Calculations on half-Heusler ScPdBi with derived from the RPA on a second structure type (on r²SCAN's orbitals) yield an abs(ΔE_RPA) vs. the PbFCl-type phase of 125 meV per atom.